First-principles data

| compound | space group | method | remark | energy of mixing ΔE<sub>mix</sub> (reference states: CdGaAsS and CdAlAsS, both in space group R3m) [meV atom⁻¹] |
|---|---|---|---|---|
| Cd2AlGaAs2S2 | Pm | AM05 | doubtful: it includes the strain energy of another functional's geometry | 0.999 |